crystal	symmetry	system	theory	remark	calculated widest band gap in the vicinity of the Fermi level [eV]
FeCaTeO6	P312, No. 149	neutral interstitial O, 27 atoms per supercell	r2SCAN0	doubtful	2.486